r²SCAN+rVV10 predicts that the reaction O-H* + (O)2Si(OEt)2* → (O)3Si(OEt)* + EtOH (later ligand exchange; following O-H* + Si(OEt)4 → O-Si(OEt)3* + EtOH and then O-H* + O-Si(OEt)3* → (O)2Si(OEt)2* + EtOH; the grafted Si is bonded to two O of the surface) on amorphous SiO2 with a surface OH concentration of 4.1 per nm² (lateral cell area of 1.45 nm²) (remark: may be largely strain; one patch of a glass that a learned potential made) has a ΔE_ZPE of the reaction, with the products at infinite separation of -0.08 eV.

r²SCAN+rVV10 predicts that the etch step (*Ge)(*Si)SiF2 + F(g) → (*Ge)SiF3 + *Si• (F• breaking the Si-Si back bond; once the site has reacted with 1 F2) on Si0.5Ge0.5(100)-(2×1), with one F on each dimer atom (at a site where one Si atom starts bonded to F at 1.59, F at 1.59, Si at 2.34, Ge at 2.38 Å, 1.22 nm² cell) (remark: one random arrangement of the alloy; the path was followed in a higher electronic state) has a change in zero-point energy from the separated reactants to the product of 0.06 eV.

r²SCAN+rVV10 gives the etch step (*O)2(*SiH)SiH + F2(g) → (*O)2SiHF + *SiHF (F2 breaking the Si-Si dimer bond; O inserted in two of its back bonds) on Si(100)-(2×1) passivated with one H per dimer atom (two per dimer) (A = 1.18 nm² per surface cell) a change in zero-point energy from the separated reactants to the product of 0.10 eV.

r²SCAN+rVV10 gives the reaction Al(CH3)3(g) → Al(CH3)2* + CH3* (dissociative adsorption; Al(CH3)2 goes to the Al rest atom and CH3 to the Al adatom) at an adatom and the nearest rest atom (bare Al and bare Al) on clean AlN(0001) slab with Al adatoms in 2×2 periodicity (lateral cell size 1.00 nm²) a zero-point correction to the reaction energy (from the separated reactants to the product) of -0.01 eV.

r²SCAN+rVV10 predicts that the etch step *RuO3 + *Cl → RuO3Cl(g) (the Ru is an adatom, and takes Cl from the terrace) on Ru(0001) with 4.0 Cl per nm² on its terrace (1.01 nm² cell) (remark: the open-shell product is less sure) has a ZPE(separated products) − ZPE(reactants) of -0.03 eV.

r²SCAN+rVV10 gives the reaction H* + H* → H2(g) (recombinative desorption) at an atom of a step's edge and the lower terrace's nearest (Si-H and C-H) on 4H-SiC(000-1) with bilayer steps and an adsorbed H layer (lateral cell area of 2.62 nm²) (remark: a state with two lone dangling bonds may have a lower, spin-polarized form) a ΔE_ZPE of the reaction, with the products at infinite separation of -0.28 eV.

r²SCAN+rVV10 predicts that the reaction BH3(g) → BH2* + H* (dissociative adsorption) at the two atoms of one dimer (bare Ge and bare Ge) on clean strained Ge(001)-(2×1), ε∥ = +1.5% (lateral cell area of 2.64 nm²) (remark: other bonds change too) has a zero-point correction to ΔE_rxn, from the separated reactants to the product of 0.06 eV.

r²SCAN+rVV10 gives the etch step *RhBr2 + *Br → RhBr3(g) (the Rh is an adatom, and takes Br from the terrace) on Rh(111) with 4.0×10¹⁴ Br/cm² on its terrace (A = 0.99 nm² per surface cell) (remark: r2SCAN+rVV10's magnetism here may be an artefact; the open-shell product is less sure) a ZPE(separated products) − ZPE(reactants) of -0.02 eV.

r²SCAN+rVV10 gives the etch step *Ni + *Cl → NiCl(g) (the Ni is an adatom, and takes Cl from the terrace) on NiAl(110) with 1.1 Cl per nm² on its terrace (0.92 nm² cell) (remark: another form of the site takes a further ligand with no barrier; the open-shell product is less sure) a ZPE(separated products) − ZPE(reactants) of -0.04 eV.

r²SCAN+rVV10 gives the reaction 2 P (top layer) → P2(g) + a dimer vacancy (desorption of a group V dimer) at the two atoms of one dimer (bare P and bare P) on clean strained Si(001)-(2×1), ε∥ = +3.0% (lateral cell area of 2.51 nm²) a ΔE_ZPE of the reaction, with the products at infinite separation of -0.08 eV.

r²SCAN+rVV10 predicts that the reaction Hf-N + NH3 → Hf-NH2 + H-N of one molecule with one Hf-N bond in amorphous Hf2Si2O5N2 network (one typical 2 Å bond, attacked Hf coordination: 5 O + 1 N, leaving N coordination: 2 Si + 1 Hf, angles to the bond at that N: 100°, 139°) (remark: a learned potential made the glass; other bonds change too; the attacked bond doesn't fully break) has a ZPE correction to the reaction energy (from the gas-phase molecule and pristine glass) of 0.15 eV.

r²SCAN+rVV10 predicts that the etch step *ZrF2 + HF(g) → *ZrF2-F + H (on 1 O) (HF splitting its H-F bond) on fluorinated monoclinic ZrO2(001), with 7.5 bridging F per nm² (1.07 nm² cell) has a change in zero-point energy from the separated reactants to the product of 0.10 eV.

r²SCAN+rVV10 gives the reaction Si-N + HBr → Si-Br + H-N of one molecule with one Si-N bond in amorphous Si2N2O network (cleavage of one typical 1.76 Å bond between the attacked Si (bonded to 1 O, 3 N) and N (bonded to 3 Si, at 134° and 139° to the cleaved bond)) (remark: a learned potential made the glass; the molecule splits at another bond first) a ZPE correction to the reaction energy (from the gas-phase molecule and pristine glass) of 0.18 eV.

r²SCAN+rVV10 gives the etch step *WO2 + *Cl → WO2Cl(g) (the W is an adatom, and takes Cl from the terrace) on W(110) with 5.3×10¹⁴ Cl/cm² on its terrace (A = 1.13 nm² per surface cell) (remark: the open-shell product is less sure) a ZPE(separated products) − ZPE(reactants) of -0.03 eV.

r²SCAN+rVV10 gives the reaction P=O + NH3 → P(NH2)-OH of one molecule with one P=O bond in phosphosilicate glass with one P to eight Si (modelled as Si32P4O74) (at one 1.45 Å bond picked as typical, with the attacked P bonded to 4 O, and the double bond's O to 1 P) (remark: the glass is a bond-switching model; other bonds change too) a ZPE correction to the reaction energy (from the gas-phase molecule and pristine glass) of 0.15 eV.

r²SCAN+rVV10 gives the reaction Si-N + HCl → Si-Cl + H-N of one molecule with one Si-N bond in amorphous Si3N4 network (one scissile bond of 1.77 Å selected for a low-lying transition state, with 4 N around the target Si and 3 Si around the leaving N, whose other bonds are at 108° and 123° to it) (remark: a learned potential made the glass; the molecule splits at another bond first; the attacked bond doesn't fully break) a ZPE correction to the reaction energy (from the gas-phase molecule and pristine glass) of 0.18 eV.

r²SCAN+rVV10 gives the etch step *Hf + *OH + HF(g) + H2O(g) → *Hf-F + H2O(g) + H2O(g) (HF turning OH into H2O, with H2O as the proton's relay) on aminated monoclinic-phase HfO2(001) whose surface holds 3.8 bridging NH2 and 3.8 bridging OH per nm² (A = 1.06 nm² per surface cell) (remark: other bonds change too; the surface is metastable, as it has a lower form) a change in zero-point energy from the separated reactants to the separated products of 0.00 eV.

r²SCAN+rVV10 predicts that the reaction La-O + HF → La-F + H-O of one molecule with one La-O bond in amorphous La2Si2O7 network (at one 2.36 Å bond selected for low transition-state and product energies, attacked La coordinated by 7 O, leaving O by 3 La, La–O–La angles of 109° and 110° to the breaking bond) (remark: a learned potential made the glass; other bonds change too; the molecule falls apart with no barrier; the attacked bond doesn't fully break) has a ZPE correction to the reaction energy (from the gas-phase molecule and pristine glass) of 0.08 eV.

r²SCAN+rVV10 gives the reaction OH* + MeSO3H → O3SMe* + H2O (surface group's replacement) on hydroxylated Y2O3 (bixbyite) (111), 3.1 bridging OH/nm^2 (lateral cell area of 1.94 nm²) (remark: the product isn't quite the equation's) a zero-point correction to ΔE_rxn, from the separated reactants to the separated products of -0.04 eV.

r²SCAN+rVV10 predicts that the etch step *Sr + *OH + HI(g) → *Sr-I + H2O(g) (HI turning OH into H2O, with its I going to Sr) on hydroxylated tetragonal SrTiO3(001), SrO-ended, with 3.3 OH that bridge two Sr and 3.3 lattice OH per nm² (1.21 nm² cell) (remark: the surface is metastable, as it has a lower form) has a change in zero-point energy from the separated reactants to the separated products of 0.10 eV.